Calculated properties

- Al(CH3)ClF adsorbed on Al-terminated Al3Ta(110): rev-vdW-DF2 shortest bond from adsorbate Al to surface Ta 2.81 Å, shortest bond from adsorbate Al to surface Al 2.85 Å, shortest bond from adsorbate Cl to surface Al 2.38 Å, shortest bond from adsorbate F to surface Al 1.88 Å, Al-C bond length within the adsorbate 1.97 Å, C-H bond length within the adsorbate 1.10 Å